DFT results

According to DFT-PBEsol, Mg2PtLi (space group P63/mmc) (on the lattice of Mg2PtPb) has an average DOS within approximately ±0.2 eV of the Fermi level of 0.415 states/eV per atom.
According to DFT-PBE, Ti3Hf2C2N3 (space group Imm2) (+2% biaxial strain in the (001) plane) has an average DOS within approximately ±0.2 eV of the Fermi level of 0.349 states/eV per atom, an elastic strain energy of 14.21 meV atom⁻¹ and an average in-plane normal stress (+ tensile, − compressive) of 10.54 GPa.
According to DFT-PBEsol, Ti3VO6 (space group Pm) has an average DOS within approximately ±0.2 eV of the Fermi level of 0.450 states/eV per atom, a spin polarization around the Fermi energy of 0.70 % and a maximum local spin moment of 0.230 μ_B.
At the vdW-DF-cx level, Ni2GeSi (space group Pmn21) (+1.5% uniaxial strain along [001], other dimensions held) shows an average DOS within approximately ±0.2 eV of the Fermi level of 0.306 states/eV per atom.
According to WC, Hf2CN (space group P4/mmm) (+3% biaxial strain in the (100) plane, other dimensions held) has an average DOS within approximately ±0.2 eV of the Fermi level of 0.241 states/eV per atom and a ⟨vF⟩ of 8.498 10⁵ m/s.
At the DFT-PBE level, Na2Re2AsP (space group P4mm) (+1.5% biaxial strain in the (001) plane) shows an average DOS within approximately ±0.2 eV of the Fermi level of 0.532 states/eV per atom, an elastic strain energy of 5.003 meV atom⁻¹ and an average in-plane normal stress (+ tensile, − compressive) of 2.819 GPa.
According to r²SCAN+rVV10, AuCu2In (space group F-43m) has an average DOS within approximately ±0.2 eV of the Fermi level of 0.260 states/eV per atom and a ⟨vF⟩ of 13.22 10⁵ m/s.
According to BLYP, Cu6InSn (space group P4/mmm) (on the lattice of Ag6InSn) (remark: doubtful) has an average DOS within approximately ±0.2 eV of the Fermi level of 0.412 states/eV per atom.
At the optB86b-vdW level, RhCo2Pt3 (space group P4/mmm) shows an average DOS within approximately ±0.2 eV of the Fermi level of 1.383 states/eV per atom, a spin polarization around the Fermi energy of -17.32 % and a maximum local spin moment of 1.889 μ_B.
According to WC, cubic LaTiO3 (space group Pm-3m) has an average DOS within approximately ±0.2 eV of the Fermi level of 0.394 states/eV per atom.
According to DFT (LDA), W2In2PGe (space group Amm2) has an average DOS within approximately ±0.2 eV of the Fermi level of 0.462 states/eV per atom.
At the DFT-PBEsol level, Nb2MoRu3Si3 (space group Amm2) shows an average DOS within approximately ±0.2 eV of the Fermi level of 0.721 states/eV per atom.
According to rev-vdW-DF2, Sn (space group Pm-3m) (remark: doubtful) has an average DOS within approximately ±0.2 eV of the Fermi level of 0.600 states/eV per atom and a ⟨vF⟩ of 13.08 10⁵ m/s.
According to DFT-PBEsol, Cr2ZrTiN4 (space group Pmm2) (+1% uniaxial strain along [010]) has an average DOS within approximately ±0.2 eV of the Fermi level of 0.269 states/eV per atom, a spin polarization around the Fermi energy of -49.57 %, a maximum local spin moment of 2.269 μ_B, an elastic strain energy of 1.430 meV atom⁻¹ and a σ (uniaxial, tension positive) of 4.920 GPa.
According to DFT-PBEsol, SnGeSi (space group P-3m1) (-2.25% uniaxial strain along [11-20], other dimensions held) has an average DOS within approximately ±0.2 eV of the Fermi level of 0.069 states/eV per atom.
At the DFT-PBEsol level, TaNbCN (space group R3m) shows an average DOS within approximately ±0.2 eV of the Fermi level of 0.292 states/eV per atom and a ⟨vF⟩ of 7.724 10⁵ m/s.
According to DFT (LDA), HFeS2 (space group Cmcm) (at 9 GPa) (remark: doubtful) has an average DOS within approximately ±0.2 eV of the Fermi level of 0.696 states/eV per atom.
At the SCAN level, In3N2As (space group Imm2) shows an average DOS within approximately ±0.2 eV of the Fermi level of 0.077 states/eV per atom.
At the DFT (LDA) level, Hg2AsF (space group R-3m) (at 10 GPa) shows an average DOS within approximately ±0.2 eV of the Fermi level of 0.270 states/eV per atom and a ⟨vF⟩ of 6.538 10⁵ m/s.
According to DFT-PBE, LiCu4PAs2 (space group P4/mmm) has an average DOS within approximately ±0.2 eV of the Fermi level of 0.509 states/eV per atom.
At the DFT-PBEsol level, Pd3Sn2Sb2 (space group Cm) (on the lattice of Ni3Sn2Sb2) shows an average DOS within approximately ±0.2 eV of the Fermi level of 0.307 states/eV per atom.
At the rSCAN level, SnSi4CGe4 (space group R3m) (at 3 GPa) shows an average DOS within approximately ±0.2 eV of the Fermi level of 0.090 states/eV per atom.
According to DFT-PBE, η-AuSn4 (space group Ccce) (-2.4% biaxial strain in the (100) plane) has an average DOS within approximately ±0.2 eV of the Fermi level of 0.430 states/eV per atom, an elastic strain energy of 8.297 meV atom⁻¹ and an average in-plane normal stress (+ tensile, − compressive) of -2.333 GPa.
According to DFT (LDA), famatinite Cu3SbS4 (space group I-42m) (+0.75% biaxial strain in the (001) plane) (remark: doubtful) has an average DOS within approximately ±0.2 eV of the Fermi level of 0.270 states/eV per atom.
According to DFT-PBE, InHgB2C2 (space group P-3m1) has an average DOS within approximately ±0.2 eV of the Fermi level of 0.321 states/eV per atom.
According to DFT-r2SCAN, Ta3Mo3N4 (space group P4mm) (-0.5% uniaxial strain along [110]) has an average DOS within approximately ±0.2 eV of the Fermi level of 0.298 states/eV per atom, an elastic strain energy of 0.569 meV atom⁻¹ and a σ (uniaxial, tension positive) of -3.205 GPa.
According to DFT-r2SCAN, L12 Au3Ni (space group Pm-3m) (at 2 GPa) (remark: doubtful) has an average DOS within approximately ±0.2 eV of the Fermi level of 0.565 states/eV per atom.
At the RPBE level, In2Au3Sb5 (space group R3m) shows an average DOS within approximately ±0.2 eV of the Fermi level of 0.656 states/eV per atom.
At the DFT-PBE level, Sr2RuPbO6 (space group P4/mmm) (remark: doubtful) shows an average DOS within approximately ±0.2 eV of the Fermi level of 0.195 states/eV per atom, a spin polarization around the Fermi energy of -42.08 % and a maximum local spin moment of 1.921 μ_B.
According to rev-vdW-DF2, VReS2Te2 (space group P-6m2) (on the lattice of NbReS2Te2) has an average DOS within approximately ±0.2 eV of the Fermi level of 0.634 states/eV per atom, a spin polarization around the Fermi energy of -15.59 % and a maximum local spin moment of 0.787 μ_B.
At the DFT-PBEsol level, B20 MnSi (space group P213) (+1.6% uniaxial strain along [111]) shows an average DOS within approximately ±0.2 eV of the Fermi level of 0.671 states/eV per atom, a spin polarization around the Fermi energy of -41.03 %, a maximum local spin moment of 1.016 μ_B, an elastic strain energy of 3.074 meV atom⁻¹ and a σ (uniaxial, tension positive) of 5.834 GPa. Measurements on unstrained MnSi (cubic B20, P213) find an ordered moment of 0.4 μB (for Mn, helimagnetic ordered state).
According to PW91, nickel has an average DOS within approximately ±0.2 eV of the Fermi level of 1.599 states/eV per atom, a ⟨vF⟩ of 2.922 10⁵ m/s, a spin polarization around the Fermi energy of -78.85 % and a maximum local spin moment of 0.650 μ_B. When it is measured, the ordered moment is 0.6 μB (fcc, for Ni, 0 K, neutron diffraction).